Relaxed structures from a DFT study of the reaction O-H* + GeH4 → O-GeH3* + H2 (first ligand exchange) on α-cristobalite SiO2(101) with 4.9 single silanols per nm²

They can include metastable forms, forms that only their symmetry keeps from distorting, and reference structures, such as a clean host or a free molecule. Many lattices were held, and may come from another functional. Learned potentials proposed many of the starting structures, and made any amorphous part.

A slab (1 Ge, 20 H, 64 O and 32 Si atoms), relaxed in r2SCAN+rVV10 with the first 40 atoms held:
117
Lattice="12.8567 0 0 -2.0524 12.6918 0 0 0 27.5" pbc="T T F"
H 7.08 2.814 6
H 3.353 5.987 6
H -0.375 9.16 6
H 8.755 12.333 6
H 1.73 0.184 6.474
H 10.859 3.357 6.474
H 7.132 6.53 6.474
H 3.405 9.703 6.474
O 5.86 1.102 7.332
O 2.133 4.275 7.332
O 11.262 7.448 7.332
O 7.535 10.621 7.332
Si 6.589 2.542 7.355
Si 2.862 5.715 7.355
Si -0.866 8.888 7.355
Si 8.264 12.061 7.355
Si 2.254 0.295 7.843
O 9.267 0.518 7.773
Si 11.383 3.467 7.843
O 5.539 3.691 7.773
Si 7.656 6.64 7.843
O 1.812 6.864 7.773
Si 3.929 9.813 7.843
O 10.941 10.037 7.773
O 0 2.816 7.898
O 9.129 5.989 7.898
O 5.402 9.162 7.898
O 1.675 12.335 7.898
Si 5.232 0.017 8.345
O 2.383 1.84 8.29
Si 1.505 3.19 8.345
O 11.512 5.013 8.29
Si 10.634 6.363 8.345
O 7.785 8.186 8.29
Si 6.907 9.536 8.345
O 4.058 11.358 8.29
O 7.806 2.577 8.414
O 4.078 5.75 8.414
O 0.351 8.923 8.414
O 9.481 12.096 8.414
Si 9.106 1.719 8.855
O 10.408 2.675 8.865
Si 5.378 4.892 8.854
O 6.681 5.848 8.865
Si 1.651 8.065 8.853
O 2.953 9.022 8.865
Si 10.781 11.237 8.854
O -0.774 12.195 8.865
O 5.242 0.659 9.825
O 1.52 3.838 9.82
O 10.652 7.006 9.823
O 6.924 10.179 9.823
O 1.458 7.484 10.349
O 8.913 1.149 10.356
O 5.187 4.322 10.354
O 10.594 10.658 10.352
O 0.038 2.194 11.234
O 9.172 5.361 11.238
O 5.436 8.536 11.233
Si 4.559 0.432 11.265
Si 0.832 3.607 11.256
Si 9.964 6.775 11.259
Si 6.235 9.947 11.258
O 1.709 11.713 11.25
O 3.553 1.652 11.593
O -0.182 4.823 11.577
O 8.95 7.991 11.578
O 5.226 11.166 11.58
Si 9.37 1.371 11.896
Si 5.644 4.548 11.894
Si 1.914 7.711 11.889
Si 11.045 10.888 11.893
O 10.842 0.77 12.162
O 7.113 3.943 12.163
O 3.385 7.107 12.159
O 2.031 9.281 12.242
O -0.343 10.285 12.176
O -1.696 12.461 12.237
O 9.483 2.939 12.262
O 5.762 6.118 12.255
O 5.719 0.45 12.395
Si 12.392 1.151 12.378
O 1.988 3.633 12.387
Si 8.662 4.323 12.384
O 11.117 6.797 12.395
Si 4.932 7.496 12.379
O 7.387 9.961 12.395
Si 1.209 10.662 12.387
Si 3.311 2.771 12.743
Si -0.414 5.933 12.739
Si 8.716 9.102 12.738
Si 4.99 12.276 12.739
O 8.311 0.585 12.836
O 4.581 3.769 12.836
O 0.854 6.933 12.833
O 9.979 10.108 12.83
O -0.213 1.835 13.836
O 8.909 5.013 13.841
O 5.175 8.186 13.837
O 1.47 11.324 13.854
O -0.764 5.197 14.149
O 8.371 8.364 14.149
O 4.637 11.538 14.149
H 0.697 1.782 14.167
O 2.942 2.056 14.16
H 9.818 4.966 14.172
H 6.084 8.138 14.17
H 2.389 11.302 14.162
H -0.376 4.329 14.313
H 8.752 7.49 14.301
H 5.015 10.664 14.304
H 3.368 1.22 14.382
H -1.352 11.829 14.905
Ge -0.792 11.578 16.296
H -0.328 10.136 16.419
H 0.382 12.519 16.545
H -1.876 11.86 17.329

A slab (1 Ge, 20 H, 64 O and 32 Si atoms), relaxed in r2SCAN+rVV10 with the first 40 atoms held:
117
Lattice="12.8567 0 0 -2.0524 12.6918 0 0 0 27.5" pbc="T T F"
H 7.08 2.814 6
H 3.353 5.987 6
H -0.375 9.16 6
H 8.755 12.333 6
H 1.73 0.184 6.474
H 10.859 3.357 6.474
H 7.132 6.53 6.474
H 3.405 9.703 6.474
O 5.86 1.102 7.332
O 2.133 4.275 7.332
O 11.262 7.448 7.332
O 7.535 10.621 7.332
Si 6.589 2.542 7.355
Si 2.862 5.715 7.355
Si -0.866 8.888 7.355
Si 8.264 12.061 7.355
Si 2.254 0.295 7.843
O 9.267 0.518 7.773
Si 11.383 3.467 7.843
O 5.539 3.691 7.773
Si 7.656 6.64 7.843
O 1.812 6.864 7.773
Si 3.929 9.813 7.843
O 10.941 10.037 7.773
O 0 2.816 7.898
O 9.129 5.989 7.898
O 5.402 9.162 7.898
O 1.675 12.335 7.898
Si 5.232 0.017 8.345
O 2.383 1.84 8.29
Si 1.505 3.19 8.345
O 11.512 5.013 8.29
Si 10.634 6.363 8.345
O 7.785 8.186 8.29
Si 6.907 9.536 8.345
O 4.058 11.358 8.29
O 7.806 2.577 8.414
O 4.078 5.75 8.414
O 0.351 8.923 8.414
O 9.481 12.096 8.414
Si 10.774 11.237 8.848
Si 9.108 1.72 8.853
O 10.409 2.677 8.864
Si 5.379 4.893 8.853
O 6.682 5.847 8.864
Si 1.649 8.065 8.855
O 2.953 9.019 8.866
O -0.773 12.187 8.868
O 5.25 0.628 9.842
O 1.532 3.824 9.826
O 10.675 7.012 9.818
O 6.931 10.177 9.823
O 10.513 10.66 10.331
O 8.936 1.149 10.354
O 5.191 4.325 10.354
O 1.446 7.497 10.355
O 0.139 2.103 11.24
O 9.227 5.312 11.193
Si 9.999 6.735 11.25
O 5.474 8.507 11.226
Si 4.619 0.383 11.307
Si 0.879 3.545 11.269
Si 6.266 9.921 11.267
O 1.772 11.662 11.299
O 3.611 1.601 11.648
O -0.168 4.727 11.613
O 8.961 7.921 11.589
O 5.256 11.129 11.616
Si 11.043 10.811 11.85
Si 9.423 1.358 11.887
Si 5.681 4.537 11.885
Si 1.923 7.679 11.894
O -0.343 10.16 11.961
O 10.897 0.746 12.129
O 7.156 3.927 12.116
O 3.404 7.075 12.104
O 9.54 2.924 12.269
O 5.791 6.103 12.27
O 2.019 9.233 12.328
O -1.662 12.362 12.282
O 5.786 0.398 12.427
Si 12.452 1.075 12.38
O 2.041 3.588 12.394
Si 8.703 4.3 12.353
O 11.156 6.744 12.381
Si 4.942 7.474 12.364
O 7.433 9.917 12.387
Si 1.161 10.606 12.366
Si -0.39 5.868 12.745
Si 8.739 9.036 12.745
O 8.371 0.587 12.833
Si 3.372 2.749 12.767
O 4.641 3.749 12.841
O 0.89 6.854 12.832
O 10.023 10.02 12.83
Si 5.075 12.247 12.782
O -0.162 1.757 13.843
O 8.925 5.025 13.801
O 5.114 8.176 13.826
O 1.229 11.297 13.82
H 0.752 1.737 14.164
O 3.015 2.085 14.211
H 9.827 4.973 14.152
O -0.753 5.164 14.17
H 8.681 7.377 14.245
H 6.015 8.206 14.177
O 8.404 8.299 14.158
O 4.94 11.548 14.235
H -0.379 4.291 14.341
H 4.736 10.606 14.256
H 3.615 1.414 14.555
H -0.796 9.977 14.979
Ge 0.417 10.824 15.349
H 5.14 0.236 15.474
H 4.842 0.682 15.997
H 0.028 12.145 15.999
H 1.446 10.058 16.167

A slab (1 Ge, 20 H, 64 O and 32 Si atoms), relaxed in r2SCAN+rVV10 with the first 40 atoms held:
117
Lattice="12.8567 0 0 -2.0524 12.6918 0 0 0 27.5" pbc="T T F"
H 7.08 2.814 6
H 3.353 5.987 6
H -0.375 9.16 6
H 8.755 12.333 6
H 1.73 0.184 6.474
H 10.859 3.357 6.474
H 7.132 6.53 6.474
H 3.405 9.703 6.474
O 5.86 1.102 7.332
O 2.133 4.275 7.332
O 11.262 7.448 7.332
O 7.535 10.621 7.332
Si 6.589 2.542 7.355
Si 2.862 5.715 7.355
Si -0.866 8.888 7.355
Si 8.264 12.061 7.355
Si 2.254 0.295 7.843
O 9.267 0.518 7.773
Si 11.383 3.467 7.843
O 5.539 3.691 7.773
Si 7.656 6.64 7.843
O 1.812 6.864 7.773
Si 3.929 9.813 7.843
O 10.941 10.037 7.773
O 0 2.816 7.898
O 9.129 5.989 7.898
O 5.402 9.162 7.898
O 1.675 12.335 7.898
Si 5.232 0.017 8.345
O 2.383 1.84 8.29
Si 1.505 3.19 8.345
O 11.512 5.013 8.29
Si 10.634 6.363 8.345
O 7.785 8.186 8.29
Si 6.907 9.536 8.345
O 4.058 11.358 8.29
O 7.806 2.577 8.414
O 4.078 5.75 8.414
O 0.351 8.923 8.414
O 9.481 12.096 8.414
Si 9.105 1.718 8.853
O 10.407 2.675 8.865
Si 5.378 4.892 8.854
O 6.68 5.848 8.865
Si 1.652 8.066 8.853
O 2.954 9.022 8.866
Si 10.781 11.239 8.853
O -0.773 12.194 8.866
O 5.253 0.66 9.823
O 1.526 3.836 9.822
O 10.633 7 9.83
O 6.924 10.186 9.818
O 8.916 1.127 10.346
O 5.184 4.314 10.351
O 1.465 7.493 10.353
O 10.591 10.669 10.354
O 0.052 2.18 11.227
O 5.47 8.521 11.235
O 1.743 11.694 11.243
Si 4.577 0.422 11.264
Si 0.842 3.595 11.257
O 9.177 5.365 11.281
Si 9.971 6.777 11.283
Si 6.244 9.945 11.255
O 3.556 1.63 11.589
O -0.175 4.805 11.586
O 8.97 7.998 11.628
O 5.219 11.15 11.581
Si 9.384 1.351 11.882
Si 5.655 4.526 11.889
Si 1.937 7.704 11.89
Si 11.066 10.894 11.887
O 10.857 0.744 12.142
O 7.121 3.908 12.141
O 3.412 7.104 12.143
O -0.322 10.279 12.141
O 9.503 2.92 12.232
O 5.78 6.094 12.255
O 2.046 9.27 12.269
O -1.666 12.461 12.255
O 5.734 0.447 12.396
Si 12.401 1.142 12.372
O 1.999 3.612 12.39
Si 8.666 4.293 12.395
O 11.147 6.797 12.396
Si 4.961 7.479 12.378
O 7.405 9.985 12.38
Si 1.225 10.654 12.382
Si 3.323 2.75 12.74
Si -0.393 5.922 12.742
Si 5.002 12.267 12.739
O 8.329 0.567 12.829
O 4.591 3.75 12.833
O 0.887 6.908 12.83
Si 8.728 9.138 12.758
O 10.012 10.121 12.842
O -0.224 1.835 13.831
O 5.2 8.165 13.838
O 1.454 11.339 13.846
O 8.877 4.916 13.88
H 0.684 1.792 14.167
O 2.969 2.021 14.155
H 9.788 4.947 14.202
O -0.729 5.196 14.161
H 6.104 8.105 14.183
O 8.346 8.486 14.197
H 2.363 11.301 14.179
O 4.652 11.534 14.152
H 3.349 1.148 14.313
H -0.381 4.307 14.299
H 5.042 10.666 14.311
H 8.974 7.898 14.632
H -0.416 8.645 14.587
H 10.554 7.512 15.717
Ge -1.234 8.599 15.865
H 10.934 9.933 16.104
H -0.363 8.225 17.055

A slab (1 Ge, 20 H, 64 O and 32 Si atoms), relaxed in r2SCAN+rVV10 with the first 40 atoms held:
117
Lattice="12.8567 0 0 -2.0524 12.6918 0 0 0 27.5" pbc="T T F"
H 7.08 2.814 6
H 3.353 5.987 6
H -0.375 9.16 6
H 8.755 12.333 6
H 1.73 0.184 6.474
H 10.859 3.357 6.474
H 7.132 6.53 6.474
H 3.405 9.703 6.474
O 5.86 1.102 7.332
O 2.133 4.275 7.332
O 11.262 7.448 7.332
O 7.535 10.621 7.332
Si 6.589 2.542 7.355
Si 2.862 5.715 7.355
Si -0.866 8.888 7.355
Si 8.264 12.061 7.355
Si 2.254 0.295 7.843
O 9.267 0.518 7.773
Si 11.383 3.467 7.843
O 5.539 3.691 7.773
Si 7.656 6.64 7.843
O 1.812 6.864 7.773
Si 3.929 9.813 7.843
O 10.941 10.037 7.773
O 0 2.816 7.898
O 9.129 5.989 7.898
O 5.402 9.162 7.898
O 1.675 12.335 7.898
Si 5.232 0.017 8.345
O 2.383 1.84 8.29
Si 1.505 3.19 8.345
O 11.512 5.013 8.29
Si 10.634 6.363 8.345
O 7.785 8.186 8.29
Si 6.907 9.536 8.345
O 4.058 11.358 8.29
O 7.806 2.577 8.414
O 4.078 5.75 8.414
O 0.351 8.923 8.414
O 9.481 12.096 8.414
Si 9.107 1.72 8.854
O 10.409 2.677 8.864
Si 5.379 4.893 8.855
O 6.681 5.848 8.865
Si 1.651 8.066 8.852
O 2.954 9.022 8.867
Si 10.776 11.237 8.851
O -0.773 12.188 8.868
O 5.253 0.627 9.84
O 1.53 3.828 9.826
O 10.667 7.008 9.821
O 6.929 10.182 9.821
O 10.533 10.66 10.339
O 8.927 1.151 10.354
O 5.187 4.33 10.359
O 1.455 7.495 10.353
O 0.105 2.137 11.241
O 9.197 5.335 11.212
O 5.46 8.524 11.227
Si 4.601 0.409 11.298
Si 0.865 3.568 11.268
Si 9.983 6.751 11.254
Si 6.255 9.939 11.261
O 1.703 11.716 11.3
O 3.611 1.647 11.613
O -0.168 4.765 11.602
O 8.96 7.953 11.585
O 5.243 11.147 11.6
Si 9.4 1.367 11.891
Si 5.664 4.549 11.894
Si 1.921 7.699 11.89
Si 11.034 10.839 11.867
O -0.354 10.192 12.028
O 10.873 0.757 12.141
O 7.134 3.935 12.139
O 3.398 7.103 12.134
O 9.517 2.935 12.267
O 5.782 6.116 12.27
O 2.024 9.263 12.291
O -1.677 12.398 12.267
O 5.757 0.404 12.428
Si 12.427 1.103 12.38
O 2.023 3.609 12.398
Si 8.683 4.311 12.367
O 11.138 6.76 12.389
Si 4.944 7.491 12.37
O 7.415 9.94 12.388
Si 1.163 10.628 12.368
Si -0.398 5.895 12.742
Si 8.726 9.063 12.744
O 8.341 0.597 12.832
Si 3.355 2.763 12.759
O 0.871 6.897 12.828
O 10.002 10.055 12.839
Si 5.047 12.252 12.778
O 4.612 3.777 12.852
O -0.186 1.786 13.841
O 8.911 5.025 13.818
O 5.153 8.196 13.83
O 1.313 11.326 13.833
O 8.374 8.32 14.15
H 0.724 1.745 14.17
O 3.005 2.041 14.177
H 9.812 4.968 14.169
O -0.74 5.186 14.169
H 6.061 8.186 14.17
H 4.891 10.562 14.227
O 4.88 11.526 14.214
H -0.36 4.316 14.336
H 8.691 7.414 14.261
H 3.466 1.219 14.381
H 1.535 10.755 14.575
H 2.974 6.152 14.974
H 2.299 8.544 15.044
Ge 2.544 7.292 15.883
H 1.253 6.924 16.603
H 3.634 7.593 16.902

A slab (1 Ge, 20 H, 64 O and 32 Si atoms), relaxed in r2SCAN+rVV10 with the first 40 atoms held:
117
Lattice="12.8567 0 0 -2.0524 12.6918 0 0 0 27.5" pbc="T T F"
H 7.08 2.814 6
H 3.353 5.987 6
H -0.375 9.16 6
H 8.755 12.333 6
H 1.73 0.184 6.474
H 10.859 3.357 6.474
H 7.132 6.53 6.474
H 3.405 9.703 6.474
O 5.86 1.102 7.332
O 2.133 4.275 7.332
O 11.262 7.448 7.332
O 7.535 10.621 7.332
Si 6.589 2.542 7.355
Si 2.862 5.715 7.355
Si -0.866 8.888 7.355
Si 8.264 12.061 7.355
Si 2.254 0.295 7.843
O 9.267 0.518 7.773
Si 11.383 3.467 7.843
O 5.539 3.691 7.773
Si 7.656 6.64 7.843
O 1.812 6.864 7.773
Si 3.929 9.813 7.843
O 10.941 10.037 7.773
O 0 2.816 7.898
O 9.129 5.989 7.898
O 5.402 9.162 7.898
O 1.675 12.335 7.898
Si 5.232 0.017 8.345
O 2.383 1.84 8.29
Si 1.505 3.19 8.345
O 11.512 5.013 8.29
Si 10.634 6.363 8.345
O 7.785 8.186 8.29
Si 6.907 9.536 8.345
O 4.058 11.358 8.29
O 7.806 2.577 8.414
O 4.078 5.75 8.414
O 0.351 8.923 8.414
O 9.481 12.096 8.414
Si 9.106 1.719 8.855
O 10.408 2.676 8.865
Si 5.379 4.893 8.853
O 6.681 5.849 8.865
Si 1.651 8.064 8.852
O 2.952 9.022 8.866
Si 10.78 11.238 8.854
O -0.774 12.194 8.866
O 5.234 0.658 9.828
O 1.519 3.837 9.82
O 10.654 7.009 9.823
O 6.93 10.182 9.821
O 1.459 7.469 10.342
O 8.918 1.149 10.357
O 5.189 4.325 10.354
O 10.589 10.662 10.352
O 0.052 2.185 11.242
O 9.185 5.358 11.238
O 5.44 8.541 11.23
Si 4.56 0.437 11.275
Si 0.834 3.605 11.256
Si 9.972 6.775 11.26
Si 6.241 9.95 11.256
O 1.707 11.721 11.265
O 3.563 1.663 11.614
O -0.186 4.816 11.578
O 8.954 7.987 11.583
O 5.232 11.17 11.575
Si 9.379 1.368 11.897
Si 5.657 4.556 11.889
Si 1.923 7.701 11.877
Si 11.049 10.88 11.892
O 3.395 7.098 12.144
O 10.851 0.765 12.164
O 7.124 3.942 12.154
O 2.042 9.274 12.21
O -0.34 10.266 12.156
O 9.494 2.937 12.266
O 5.781 6.126 12.251
O -1.687 12.449 12.254
O 5.727 0.449 12.4
Si 12.402 1.141 12.385
O 1.993 3.644 12.384
Si 8.672 4.32 12.383
O 11.127 6.799 12.395
Si 4.938 7.497 12.372
O 7.393 9.963 12.393
Si 1.209 10.646 12.382
Si -0.407 5.93 12.737
Si 8.719 9.1 12.74
Si 4.999 12.275 12.739
O 8.318 0.585 12.838
Si 3.321 2.796 12.751
O 4.595 3.788 12.84
O 0.865 6.926 12.828
O 9.986 10.102 12.835
O -0.204 1.823 13.845
O 8.909 5.011 13.841
O 5.169 8.189 13.832
O 1.455 11.267 13.864
O -0.755 5.197 14.15
H 2.381 11.301 14.149
O 4.655 11.527 14.146
H 0.707 1.776 14.173
O 2.941 2.124 14.183
H 9.817 4.967 14.176
H 6.076 8.142 14.171
O 8.369 8.365 14.152
H -0.367 4.328 14.309
H 8.743 7.488 14.302
H 5.007 10.638 14.275
H 3.51 1.437 14.551
H 4.704 0.509 15.788
H 2.431 0.124 16.719
Ge 1.865 12.583 16.948
H 2.169 11.094 16.996
H 4.367 0.57 18.233

A slab (1 Ge, 20 H, 64 O and 32 Si atoms), relaxed in r2SCAN+rVV10 with the first 40 atoms held:
117
Lattice="12.8567 0 0 -2.0524 12.6918 0 0 0 27.5" pbc="T T F"
H 7.08 2.814 6
H 3.353 5.987 6
H -0.375 9.16 6
H 8.755 12.333 6
H 1.73 0.184 6.474
H 10.859 3.357 6.474
H 7.132 6.53 6.474
H 3.405 9.703 6.474
O 5.86 1.102 7.332
O 2.133 4.275 7.332
O 11.262 7.448 7.332
O 7.535 10.621 7.332
Si 6.589 2.542 7.355
Si 2.862 5.715 7.355
Si -0.866 8.888 7.355
Si 8.264 12.061 7.355
Si 2.254 0.294 7.843
O 9.266 0.518 7.774
Si 11.383 3.467 7.843
O 5.539 3.691 7.774
Si 7.656 6.64 7.843
O 1.812 6.864 7.774
Si 3.929 9.813 7.843
O 10.942 10.037 7.774
O 0 2.816 7.898
O 9.129 5.989 7.898
O 5.402 9.162 7.898
O 1.675 12.335 7.898
Si 5.232 0.017 8.345
O 2.383 1.84 8.29
Si 1.505 3.19 8.345
O 11.512 5.013 8.29
Si 10.634 6.363 8.345
O 7.785 8.186 8.29
Si 6.907 9.536 8.345
O 4.058 11.358 8.29
O 7.806 2.577 8.414
O 4.078 5.75 8.414
O 0.351 8.923 8.414
O 9.48 12.096 8.414
Si 9.106 1.719 8.853
O 10.408 2.676 8.866
Si 5.379 4.893 8.853
O 6.681 5.849 8.866
Si 1.651 8.065 8.854
O 2.953 9.022 8.866
Si 10.78 11.238 8.854
O -0.774 12.195 8.866
O 5.234 0.659 9.827
O 1.521 3.839 9.82
O 10.65 7.007 9.824
O 6.926 10.182 9.822
O 1.463 7.479 10.348
O 8.919 1.142 10.352
O 5.193 4.318 10.353
O 10.588 10.66 10.351
O 0.05 2.192 11.24
O 9.176 5.366 11.249
O 5.442 8.542 11.237
Si 4.561 0.438 11.274
Si 0.836 3.609 11.257
Si 9.969 6.779 11.264
Si 6.24 9.952 11.259
O 1.712 11.72 11.269
O 3.562 1.662 11.612
O -0.179 4.824 11.579
O 8.959 7.997 11.588
O 5.23 11.169 11.583
Si 9.387 1.367 11.887
Si 5.659 4.55 11.888
Si 1.927 7.709 11.885
Si 11.055 10.884 11.889
O 10.857 0.761 12.153
O 9.502 2.937 12.248
O 7.124 3.935 12.161
O 5.783 6.12 12.241
O 3.397 7.101 12.154
O 2.046 9.28 12.231
O -0.337 10.266 12.152
O -1.677 12.454 12.243
O 5.732 0.457 12.393
Si 12.406 1.141 12.379
O 1.993 3.641 12.387
Si 8.674 4.315 12.385
O 11.126 6.802 12.397
Si 4.943 7.493 12.377
O 7.395 9.971 12.394
Si 1.21 10.652 12.392
Si -0.405 5.937 12.738
Si 8.722 9.113 12.742
Si 5.003 12.286 12.737
O 8.329 0.587 12.832
Si 3.321 2.793 12.751
O 4.595 3.786 12.839
O 0.866 6.932 12.832
O 9.989 10.114 12.835
O -0.207 1.816 13.843
O 5.185 8.169 13.841
O 8.917 4.982 13.853
O 1.432 11.287 13.871
H 0.702 1.766 14.176
O 2.945 2.119 14.183
H 9.831 4.952 14.172
O -0.758 5.205 14.151
H 6.096 8.129 14.167
O 8.367 8.388 14.157
H 2.344 11.305 14.194
O 4.66 11.564 14.158
H -0.344 4.352 14.33
H 8.788 7.542 14.348
H 5.058 10.703 14.333
H 3.515 1.431 14.548
H 6.573 2.094 14.673
H 4.862 0.75 15.87
Ge 6.083 1.658 16.045
H 7.159 0.874 16.777
H 5.666 2.876 16.856

A slab (1 Ge, 18 H, 64 O and 32 Si atoms), relaxed in r2SCAN+rVV10 with the first 40 atoms held:
115
Lattice="12.8567 0 0 -2.0524 12.6918 0 0 0 27.5" pbc="T T F"
H 7.08 2.814 6
H 3.353 5.987 6
H -0.375 9.16 6
H 8.755 12.333 6
H 1.73 0.184 6.474
H 10.859 3.357 6.474
H 7.132 6.53 6.474
H 3.405 9.703 6.474
O 5.86 1.102 7.332
O 2.133 4.275 7.332
O 11.262 7.448 7.332
O 7.535 10.621 7.332
Si 6.589 2.542 7.355
Si 2.862 5.715 7.355
Si -0.866 8.888 7.355
Si 8.264 12.061 7.355
Si 2.254 0.295 7.843
O 9.267 0.518 7.773
Si 11.383 3.467 7.843
O 5.539 3.691 7.773
Si 7.656 6.64 7.843
O 1.812 6.864 7.773
Si 3.929 9.813 7.843
O 10.941 10.037 7.773
O 0 2.816 7.898
O 9.129 5.989 7.898
O 5.402 9.162 7.898
O 1.675 12.335 7.898
Si 5.232 0.017 8.345
O 2.383 1.84 8.29
Si 1.505 3.19 8.345
O 11.512 5.013 8.29
Si 10.634 6.363 8.345
O 7.785 8.186 8.29
Si 6.907 9.536 8.345
O 4.058 11.358 8.29
O 7.806 2.577 8.414
O 4.078 5.75 8.414
O 0.351 8.923 8.414
O 9.481 12.096 8.414
Si 9.107 1.72 8.854
O 10.409 2.676 8.864
Si 5.378 4.893 8.854
O 6.681 5.848 8.866
Si 1.651 8.067 8.856
O 2.955 9.02 8.867
Si 10.776 11.238 8.851
O -0.773 12.188 8.868
O 5.26 0.631 9.837
O 1.532 3.828 9.825
O 10.667 7.006 9.822
O 6.928 10.177 9.823
O 10.533 10.666 10.342
O 8.924 1.153 10.355
O 5.183 4.329 10.358
O 1.455 7.507 10.362
O 0.095 2.137 11.231
O 9.193 5.334 11.212
O 5.456 8.517 11.229
Si 4.598 0.394 11.287
Si 0.862 3.565 11.264
Si 9.982 6.749 11.254
Si 6.251 9.932 11.262
O 1.725 11.688 11.272
O 3.594 1.623 11.599
O -0.168 4.765 11.596
O 8.96 7.953 11.582
O 5.241 11.142 11.599
Si 9.391 1.369 11.893
Si 5.652 4.542 11.896
Si 1.911 7.705 11.905
Si 11.031 10.846 11.871
O -0.356 10.207 12.036
O 10.864 0.761 12.147
O 7.126 3.937 12.143
O 3.389 7.11 12.152
O 9.506 2.936 12.275
O 5.763 6.108 12.28
O 2.006 9.263 12.327
O -1.688 12.405 12.276
O 5.748 0.402 12.425
Si 12.417 1.111 12.377
O 2.018 3.593 12.396
Si 8.674 4.314 12.369
O 11.135 6.756 12.389
Si 4.936 7.491 12.379
O 7.41 9.934 12.391
Si 1.162 10.644 12.38
Si 3.347 2.738 12.748
Si -0.402 5.888 12.744
Si 8.725 9.061 12.743
O 8.333 0.592 12.831
O 4.603 3.754 12.844
O 0.865 6.89 12.838
O 9.997 10.058 12.839
Si 5.037 12.249 12.773
O -0.193 1.81 13.832
O 8.904 5.034 13.817
O 5.162 8.201 13.833
O 1.31 11.356 13.822
O 8.379 8.313 14.149
H 0.721 1.78 14.153
O 3.007 1.998 14.161
H 9.806 4.979 14.165
O -0.75 5.158 14.159
H 8.682 7.401 14.246
H 6.071 8.177 14.168
H 4.947 10.56 14.226
O 4.844 11.52 14.207
H 3.393 1.122 14.285
H -0.414 4.262 14.287
H 2.768 9.606 15.264
Ge 1.684 10.658 15.441
H 0.38 10.061 15.96
H 2.133 11.861 16.255

A slab (1 Ge, 18 H, 64 O and 32 Si atoms), relaxed in r2SCAN+rVV10 with the first 40 atoms held:
115
Lattice="12.8567 0 0 -2.0524 12.6918 0 0 0 27.5" pbc="T T F"
H 7.08 2.814 6
H 3.353 5.987 6
H -0.375 9.16 6
H 8.755 12.333 6
H 1.73 0.184 6.474
H 10.859 3.357 6.474
H 7.132 6.53 6.474
H 3.405 9.703 6.474
O 5.86 1.102 7.332
O 2.133 4.275 7.332
O 11.262 7.448 7.332
O 7.535 10.621 7.332
Si 6.589 2.542 7.355
Si 2.862 5.715 7.355
Si -0.866 8.888 7.355
Si 8.264 12.061 7.355
Si 2.254 0.295 7.843
O 9.267 0.518 7.773
Si 11.383 3.467 7.843
O 5.539 3.691 7.773
Si 7.656 6.64 7.843
O 1.812 6.864 7.773
Si 3.929 9.813 7.843
O 10.941 10.037 7.773
O 0 2.816 7.898
O 9.129 5.989 7.898
O 5.402 9.162 7.898
O 1.675 12.335 7.898
Si 5.232 0.017 8.345
O 2.383 1.84 8.29
Si 1.505 3.19 8.345
O 11.512 5.013 8.29
Si 10.634 6.363 8.345
O 7.785 8.186 8.29
Si 6.907 9.536 8.345
O 4.058 11.358 8.29
O 7.806 2.577 8.414
O 4.078 5.75 8.414
O 0.351 8.923 8.414
O 9.481 12.096 8.414
Si 9.106 1.72 8.853
O 10.408 2.675 8.865
Si 5.378 4.891 8.852
O 6.68 5.848 8.865
Si 1.651 8.065 8.854
O 2.953 9.021 8.866
Si 10.781 11.238 8.854
O -0.774 12.195 8.866
O 5.251 0.669 9.816
O 1.527 3.836 9.822
O 10.662 7.009 9.821
O 6.896 10.174 9.83
O 5.188 4.298 10.344
O 8.92 1.153 10.357
O 1.456 7.489 10.352
O 10.594 10.67 10.357
O 0.056 2.185 11.235
O 9.163 5.372 11.224
O 1.735 11.698 11.228
Si 4.567 0.427 11.251
Si 0.845 3.601 11.259
Si 9.969 6.778 11.253
O 5.438 8.551 11.295
Si 6.234 9.962 11.286
O 3.541 1.634 11.573
O -0.172 4.813 11.583
O 8.965 8.001 11.568
O 5.241 11.189 11.629
Si 9.388 1.389 11.891
Si 5.65 4.527 11.88
Si 1.92 7.704 11.891
Si 11.059 10.889 11.896
O 7.123 3.925 12.149
O 10.853 0.774 12.161
O 9.514 2.96 12.247
O 5.766 6.098 12.222
O 3.384 7.084 12.151
O -0.325 10.289 12.159
O 2.042 9.273 12.254
O -1.685 12.458 12.266
O 5.723 0.465 12.379
Si 12.403 1.15 12.382
O 2 3.62 12.394
Si 8.666 4.329 12.369
O 11.119 6.786 12.393
Si 4.93 7.47 12.4
O 7.419 9.979 12.391
Si 1.228 10.659 12.374
Si 3.321 2.747 12.732
Si -0.411 5.926 12.739
Si 8.735 9.104 12.734
O 8.328 0.629 12.85
O 4.593 3.743 12.827
O 0.853 6.931 12.835
O 10.005 10.103 12.841
Si 5.001 12.32 12.772
O -0.212 1.841 13.841
O 8.902 5.023 13.828
O 1.484 11.351 13.831
O 5.143 8.071 13.893
O 2.975 2.005 14.142
O -0.761 5.187 14.15
O 8.398 8.352 14.14
H 2.398 11.306 14.148
H 0.701 1.807 14.165
H 9.813 4.982 14.159
H 6.061 8.14 14.192
O 4.673 11.654 14.2
H 3.332 1.117 14.271
H -0.395 4.306 14.291
H 8.727 7.451 14.25
H 6.887 10.436 15.146
Ge 5.654 11.182 15.631
H 4.711 10.307 16.44
H 6.006 12.478 16.351
